Computed values

Crystal, Theory, Remark, Result
asymmetric 40.5° grain boundary (5 -14 3)/(-5 -13 6) (Σ23) in bcc Ta, r2SCAN, not checked against measurements, GBE 1.39 J m-2
the Σ81 (778)[1-10] symmetric tilt grain boundary in bcc W, PBEsol, the same calculation in r2SCAN missed its lab check, grain boundary formation energy 2.564 J m-2
Σ3 ATGB with boundary planes (110) and (114) and tilt axis [1-10] in cubic rock-salt MgO, HSE06, not checked against measurements, grain boundary formation energy 2.029 J m-2
boundary of a (32-52) twin in WC (structure type WC), PBEsol, not checked against measurements, grain boundary formation energy 3.704 J m-2
Σ = 3 (22-1)/(001) asymmetrical tilt boundary about [1-10] in carbon with the diamond cubic structure, RPA, not checked against measurements; a coarse k-mesh; a lower structure may exist, grain boundary formation energy 3.727 J m-2
the Σ9 (114)[1-10] symmetric tilt grain boundary in CsCl-type IrAl, r2SCAN, not checked against measurements, GBE 1.361 J m-2; excess volume per unit interface area 0.48 angstrom
Σ57 (445)[1-10] symmetric tilt grain boundary in CsCl-type NiAl, PBEsol, not checked against measurements, grain boundary formation energy 1.002 J m-2
the Σ3 (11 11 -7)/(-1 -1 17)[1-10] asymmetric tilt grain boundary in fcc Cu, r2SCAN, this method missed its lab check, GBE 0.644 J m-2; excess volume per unit interface area 0.15 angstrom
Σ43 (335)[1-10] symmetric tilt grain boundary in rock-salt HfN, PBEsol, not checked against measurements, grain boundary formation energy 2.326 J m-2
Σ11 (332)[1-10] symmetric tilt grain boundary in bcc Mo, r2SCAN, this method missed its lab check, GBE 1.934 J m-2; excess volume per unit interface area 0.22 angstrom
asymmetric 43.1° grain boundary (3 -15 5)/(13 -9 3) (Σ37) in fluorite NiSi2, r2SCAN, not checked against measurements, GBE 1.03 J m-2
asymmetric 35.4° grain boundary (1 -4 1)/(-11 -4 5) (Σ27) in L12 Al3Lu, PBEsol, not checked against measurements, GBE 1.07 J m-2
Σ19 CSL symmetric tilt boundary on (331) with misorientation axis [1-10] in body-centred cubic Nb, PBEsol, the same calculation in r2SCAN missed its lab check; may depend on the cell's size, grain boundary formation energy 1.230 J m-2
(321) twin boundary in rutile SnO2, HSE06, not checked against measurements, grain boundary formation energy 1.315 J m-2
Σ37 (610)[001] symmetric tilt grain boundary in fcc Au, r2SCAN, this method missed its lab check; a lower structure may exist, grain boundary formation energy 0.378 J m-2; interfacial excess volume per unit area 0.35 angstrom
asymmetric 33.6° grain boundary (-2 -13 5)/(-3 -3 2) (Σ33) in fcc Al, PBEsol, not checked against measurements; sensitive to the k-points, GBE 0.63 J m-2
asymmetric grain boundary in MnP-type RhSi with boundary planes (5 -1 2) and (2 -1 -1) and a misorientation angle of 42°, RPBE, not checked against measurements; a lower structure may exist, GBE 1.02 J m-2
Σ51 (551)[1-10] symmetric tilt grain boundary in rock-salt TaC, r2SCAN, not checked against measurements, GBE 1.937 J m-2; excess volume per unit interface area 0.23 angstrom
symmetric [1-10] tilt grain boundary on the (111) plane in rutile TiO2, HSE06, not checked against measurements; may depend on the cell's size, grain boundary formation energy 0.715 J m-2
the Σ27 (552)[1-10] symmetric tilt grain boundary in CsCl-type RuAl, PBEsol, not checked against measurements, grain boundary formation energy 1.707 J m-2
Σ25 (430)[001] symmetric tilt grain boundary in fcc Ag, r2SCAN, this method missed its lab check, GBE 0.422 J m-2; excess volume per unit interface area 0.19 angstrom
[1-100]-tilt (11-27) symmetric grain boundary in hexagonal close-packed ruthenium, RPBE, the same calculation in r2SCAN missed its lab check, grain boundary formation energy 1.966 J m-2
symmetrical Σ5 (210) tilt boundary about [001] in fcc iridium, RPBE, the same calculation in r2SCAN missed its lab check, grain boundary formation energy 1.504 J m-2
the asymmetric 48.2° grain boundary (5 -7 1)/(-1 -1 1) (Σ15) in fluorite AuAl2, RPBE, not checked against measurements, GBE 0.76 J m-2
the Σ17 (223)[1-10] symmetric tilt grain boundary in fcc Rh, RPBE, the same calculation in r2SCAN missed its lab check, grain boundary formation energy 1.053 J m-2
the Σ13 (320)[001] symmetric tilt grain boundary in fluorite CoSi2, RPBE, not checked against measurements; may include another fault beside the boundary; a lower structure may exist; may depend on the cell's size, grain boundary formation energy 0.906 J m-2
the Σ29 (520)[001] symmetric tilt grain boundary in CsCl-type RhAl, PBEsol, not checked against measurements, grain boundary formation energy 1.604 J m-2
Σ13 (31-40)[0001] symmetric tilt grain boundary in hcp Hf, r2SCAN, this method missed its lab check; may depend on the cell's size, GBE 0.779 J m-2; excess volume per unit interface area 0.12 angstrom
asymmetric 71° grain boundary (0 0 1)/(-2 0 1) in δ-Ni2Si, r2SCAN, not checked against measurements, GBE 0.41 J m-2
Σ13 (510)[001] symmetric tilt grain boundary in C11b WSi2, r2SCAN, not checked against measurements, GBE 1.796 J m-2; excess volume per unit interface area 0.19 angstrom
(42-63) twin boundary in WC-type MoP, RPBE, not checked against measurements, grain boundary formation energy 1.744 J m-2
Σ53 (6-41)[11-2] symmetric tilt grain boundary in rock-salt TiN, PBEsol, not checked against measurements, grain boundary formation energy 2.529 J m-2